Computed values

Compound, Space group, System, Method, Remark, Result
PtU, "Cmcm, No. 63", -, DFT (PBEsol), doubtful: a label or description may not fit the structure that was computed, largest U–ligand distance in the first coordination shell 2.976 Å
URe2, Cmcm, -, DFT (r2SCAN), -, largest U–ligand distance in the first coordination shell 2.698 Å
IrUSi, "Pnma, No. 62", ε_biax = +0.5% in the (001) plane, DFT (PBEsol), -, largest U–ligand distance in the first coordination shell 3.399 Å; relative change in the (001) interplanar spacing -0.595 %